DFT-HSE06 gives In2SiSTe2 in P3m1, no. 156 a near-Fermi-level density of states (DOS, window half-width ≈ 0.2 eV) of 0.156 states/eV per atom, a Voigt–Reuss–Hill shear modulus of 12.64 GPa, an E_Hill of 32.44 GPa, a C11 of 73.96 GPa, a C12 of 23.87 GPa and a C13 of 23.25 GPa.
LDA (VWN) gives Ca2RhCuGa in Imm2, no. 44 a near-Fermi-level density of states (DOS, window half-width ≈ 0.2 eV) of 0.501 states/eV per atom.
DFT-r2SCAN gives Sr2Ge3Al in P-6m2, no. 187 (remark: doubtful) a near-Fermi-level density of states (DOS, window half-width ≈ 0.2 eV) of 0.408 states/eV per atom.
DFT-HSE06 gives YTi2N3 in I4/mmm, no. 139 (at p = 1.5 GPa) a near-Fermi-level density of states (DOS, window half-width ≈ 0.2 eV) of 0.280 states/eV per atom.
DFT-r2SCAN predicts that RhIr7 in Fm-3m, no. 225 has a near-Fermi-level density of states (DOS, window half-width ≈ 0.2 eV) of 0.933 states/eV per atom.
DFT-r2SCAN gives RuAg in Pmma a near-Fermi-level density of states (DOS, window half-width ≈ 0.2 eV) of 0.910 states/eV per atom, an average electron speed at the Fermi level of 3.281 10⁵ m/s, a direction-averaged ωp of 4.809 eV and a ρ × λ (directional average) of 9.500 10⁻¹⁶ Ω m².
DFT-PBEsol predicts that ZnCdO2 in P4/mmm, no. 123 (+3.6% [001] uniaxial strain, lateral dimensions fixed) has a near-Fermi-level density of states (DOS, window half-width ≈ 0.2 eV) of 0.085 states/eV per atom, a strain energy Es of 9.066 meV atom⁻¹ and a uniaxial stress σ (positive in tension) of 6.572 GPa.
HSE12s predicts that ZrTiPbS2 in Cmcm, no. 63 has a near-Fermi-level density of states (DOS, window half-width ≈ 0.2 eV) of 0.561 states/eV per atom.
PBEsol+SOC gives SrZnSi in P6_3/mmc, no. 194 (lattice parameters set to BaZnSi values) a near-Fermi-level density of states (DOS, window half-width ≈ 0.2 eV) of 0.338 states/eV per atom.
DFT (LDA) predicts that Ta2SiGe in Cmmm has a near-Fermi-level density of states (DOS, window half-width ≈ 0.2 eV) of 0.417 states/eV per atom and an average electron speed at the Fermi level of 7.425 10⁵ m/s.
In the lab, unstrained Ni3Fe (Cu3Au type, Pm-3m) shows an ordered moment of 2.99 μB (for Fe, ordered state). DFT-HSE06 predicts that L12 Ni3Fe in Pm-3m, no. 221 (+1.2% biaxial strain parallel to (001)) has a near-Fermi-level density of states (DOS, window half-width ≈ 0.2 eV) of 0.165 states/eV per atom, a spin polarisation of the electronic states near the Fermi level of 33.21 %, a highest spin moment of any atom of 3.576 μ_B, a strain energy Es of 2.334 meV atom⁻¹ and an average in-plane stress (σxx + σyy)/2 (tensile > 0) of 2.754 GPa.
HSEsol predicts that Y2RuNiZn in Imm2, no. 44 has a near-Fermi-level density of states (DOS, window half-width ≈ 0.2 eV) of 0.456 states/eV per atom.
r2SCAN+rVV10 predicts that delafossite PdCoO2 in R-3m (+1.2% shear strain between [11-20] and [1-100]) has a near-Fermi-level density of states (DOS, window half-width ≈ 0.2 eV) of 0.123 states/eV per atom, a strain energy Es of 0.430 meV atom⁻¹ and a shear stress σs of 1.197 GPa.
SCAN predicts that RuRh2 in P-3m1 has a near-Fermi-level density of states (DOS, window half-width ≈ 0.2 eV) of 1.001 states/eV per atom and an average electron speed at the Fermi level of 5.768 10⁵ m/s.
TASK gives In2AsN in P4/mmm a near-Fermi-level density of states (DOS, window half-width ≈ 0.2 eV) of 0.393 states/eV per atom and an average electron speed at the Fermi level of 4.950 10⁵ m/s.
SCAN predicts that HfMoC in P31m, no. 157 has a near-Fermi-level density of states (DOS, window half-width ≈ 0.2 eV) of 0.536 states/eV per atom.